## Si in place of one Co atom in the top plane of the Co/Si-terminated CoSi2(110) surface
RPBE on rescaled rev-vdW-DF2 geometries results
remark: the same calculation in rev-vdW-DF2 missed its lab check on pure metals
Si_Co defect formation energy (μ_Si from solid Si, μ_Co from ferromagnetic bulk Co): 0.67 eV
ΔE_seg (this site minus the equivalent site at 3.8 Å depth): -1.19 eV

## Ir(111) slab with a single Ti-for-Ir substitution at 2.2 Å depth
rev-vdW-DF2 results
remark: this method missed its lab check on pure metals
substitutional energy of Ti at the Ir site (μ_Ti and μ_Ir from the pure solids): -3.34 eV
ΔE_seg (this site minus the equivalent site at 4.4 Å depth): -0.64 eV

## Si-terminated (112) slab of tetragonal MoSi2 with In substituted at one Si site 4.4 Å below the surface
BEEF-vdW on rescaled rev-vdW-DF2 geometries results
remark: the same calculation in rev-vdW-DF2 missed its lab check on pure metals
ΔE_sub (In from InH3(g) − 3/2 H2(g), Si to Si(s)): 0.38 eV

## Mo(100) slab with a single W-for-Mo substitution at 1.4 Å depth
r2SCAN+rVV10 on rescaled rev-vdW-DF2 geometries results
remark: the same calculation in rev-vdW-DF2 missed its lab check on pure metals
substitutional energy of W at the Mo site (μ_W and μ_Mo from the pure solids): 0.04 eV
ΔE_seg (this site minus the equivalent site at 4.6 Å depth): 0.02 eV

## Ir in place of one Ni atom 0.2 Å below the Al/Ni-terminated NiAl(110) surface
rev-vdW-DF2 results
remark: this method missed its lab check on pure metals
Ir_Ni defect formation energy (μ_Ir from solid Ir, μ_Ni from ferromagnetic bulk Ni): -0.53 eV
ΔE_seg (this site minus the equivalent site at 4.2 Å depth): -0.15 eV

## substitutional Ag at the Ni site 0.7 Å below the Si-terminated NiSi2(111) surface, optimized geometry has Ag off its nominal site
rev-vdW-DF2 results
remark: this method missed its lab check on pure metals
Ag_Ni defect formation energy (μ_Ag from solid Ag, μ_Ni from ferromagnetic bulk Ni): 2.20 eV

## In_Co in CoSi(100) (Co/Si-terminated, site depth 0.1 Å), optimized geometry has In off its nominal site
r2SCAN+rVV10 on rescaled rev-vdW-DF2 geometries results
remark: the same calculation in rev-vdW-DF2 missed its lab check on pure metals; the slab may have a lower magnetic state; the clean slab may be magnetic
substitution energy ΔE_sub (In source: InH3 gas minus 3/2 H2, Co sink: bulk ferromagnetic Co): -1.70 eV

## Sn-doped Ru(10-10) (one substitutional Sn in the topmost layer)
rev-vdW-DF2 results
remark: this method missed its lab check on pure metals
substitution energy referenced to solid α-Sn and solid Ru: -1.85 eV
ΔE_seg (this site minus the equivalent site at 4.6 Å depth): -2.69 eV

## In substituting for one Ti atom at a depth of 4.7 Å in Si-terminated C54 TiSi2(111), indices refer to a cell with a < b < c
r2SCAN+rVV10 on rescaled rev-vdW-DF2 geometries results
remark: the same calculation in rev-vdW-DF2 missed its lab check on pure metals; the clean surface is partly reconstructed
ΔE_sub (In from InH3(g) − 3/2 H2(g), Ti to Ti(s)): 2.36 eV

## silicon substituted for one molybdenum atom 0.6 Å beneath the silicon-terminated (110) surface of Mo3Si
RPBE on rescaled rev-vdW-DF2 geometries results
remark: the same calculation in rev-vdW-DF2 missed its lab check on pure metals
substitutional energy of Si at the Mo site (μ_Si and μ_Mo from the pure solids): 0.97 eV
ΔE_seg (this site minus the equivalent site at 4.1 Å depth): -0.04 eV

## Ga in place of one Pt atom 1.0 Å below the Si-terminated PtSi(011) surface, axes b < a < c, Ga relaxes off the site
RPBE on rescaled rev-vdW-DF2 geometries results
remark: the same calculation in rev-vdW-DF2 missed its lab check on pure metals
ΔE_sub (Ga from GaH3(g) − 3/2 H2(g), Pt to Pt(s)): 0.30 eV
ΔE_seg (this site minus the equivalent site at 4.0 Å depth): -1.08 eV

## Ir substituting for Ta in amorphous TaB2, averaged over the different sites
RPBE on r2SCAN geometries results
remark: not checked against measurements; a learned potential made the glass
site-substitution energy against elemental bulk Ir and Ta: 1.52 eV

## Cu substituting for one Co atom at a depth of 4.1 Å in Al/Co-terminated CoAl(110)
RPBE on rescaled rev-vdW-DF2 geometries results
remark: the same calculation in rev-vdW-DF2 missed its lab check on pure metals
Cu_Co defect formation energy (μ_Cu from solid Cu, μ_Co from ferromagnetic bulk Co): 0.95 eV

## Sb substituting for one Si atom at a depth of 2.7 Å in Si-terminated IrSi(011), b < a < c setting
RPBE on rescaled rev-vdW-DF2 geometries results
remark: the same calculation in rev-vdW-DF2 missed its lab check on pure metals
ΔE_sub (Sb from SbH3(g) − 3/2 H2(g), Si to Si(s)): 0.55 eV

## Ge_Al in Al3Sc(111) (Al/Sc-terminated, site depth 2.5 Å)
RPBE on rescaled rev-vdW-DF2 geometries results
remark: the same calculation in rev-vdW-DF2 missed its lab check on pure metals
substitutional energy of Ge at the Al site (μ_Ge and μ_Al from the pure solids): -0.07 eV
ΔE_seg (this site minus the equivalent site at 4.9 Å depth): -0.14 eV

## Rh(111) slab with a single As-for-Rh substitution at 2.2 Å depth
RPBE on rescaled rev-vdW-DF2 geometries results
remark: the same calculation in rev-vdW-DF2 missed its lab check on pure metals
ΔE_sub (As from AsH3(g) − 3/2 H2(g), Rh to Rh(s)): -0.53 eV
ΔE_seg (this site minus the equivalent site at 4.3 Å depth): -0.20 eV

## single Al-for-Rh substitution 0.8 Å deep in Si-terminated RhSi(011) (MnP prototype), b < a < c setting
r2SCAN+rVV10 on rescaled rev-vdW-DF2 geometries results
remark: the same calculation in rev-vdW-DF2 missed its lab check on pure metals
substitutional energy of Al at the Rh site (μ_Al and μ_Rh from the pure solids): 1.17 eV
ΔE_seg (this site minus the equivalent site at 3.3 Å depth): -0.38 eV

## Ga-doped Cu(100) (one substitutional Ga in the topmost layer)
RPBE on rescaled rev-vdW-DF2 geometries results
remark: the same calculation in rev-vdW-DF2 missed its lab check on pure metals
ΔE_sub (Ga from GaH3(g) − 3/2 H2(g), Cu to Cu(s)): -1.81 eV
ΔE_seg (this site minus the equivalent site at 5.4 Å depth): -0.28 eV

## Mg in place of one Co atom in the top plane of the ferromagnetic Co(0001) surface, optimized geometry has Mg off its nominal site
BEEF-vdW on rescaled rev-vdW-DF2 geometries results
remark: the same calculation in rev-vdW-DF2 missed its lab check on pure metals
Mg_Co defect formation energy (μ_Mg from solid Mg, μ_Co from ferromagnetic bulk Co): -0.38 eV
ΔE_seg (this site minus the equivalent site at 4.0 Å depth): -1.11 eV

## Ag substituting for Zr in amorphous Cu50Zr50, averaged over the different sites
PBEsol on r2SCAN geometries results
remark: not checked against measurements; a learned potential made the glass; only 1 site gave a value
site-substitution energy against elemental bulk Ag and Zr: 0.29 eV

## Pd(100) slab with a single Br-for-Pd substitution at 3.9 Å depth
rev-vdW-DF2 results
remark: this method missed its lab check on pure metals
Br_Pd defect formation energy with chemical potentials fixed by gas-phase HBr minus ½ H2 for Br and the elemental solid for Pd: 1.32 eV

## Ga in place of one Si atom 0.4 Å below the Si-terminated TaSi2(10-12) surface
r2SCAN+rVV10 on rescaled rev-vdW-DF2 geometries results
remark: the same calculation in rev-vdW-DF2 missed its lab check on pure metals
ΔE_sub (Ga from GaH3(g) − 3/2 H2(g), Si to Si(s)): -1.39 eV
ΔE_seg (this site minus the equivalent site at 4.2 Å depth): -0.32 eV

## Cu in place of one Al atom 2.4 Å below the Al(111) surface
r2SCAN+rVV10 on rescaled rev-vdW-DF2 geometries results
remark: the same calculation in rev-vdW-DF2 missed its lab check on pure metals
substitutional energy of Cu at the Al site (μ_Cu and μ_Al from the pure solids): -0.02 eV
ΔE_seg (this site minus the equivalent site at 4.7 Å depth): -0.01 eV

## silicon substituted for one zirconium atom 4.6 Å beneath the silicon-terminated (021) surface of ZrSi2, axes c < a < b
rev-vdW-DF2 results
remark: this method missed its lab check on pure metals; metastable, as a structure with a displaced host atom lies lower
substitutional energy of Si at the Zr site (μ_Si and μ_Zr from the pure solids): 4.60 eV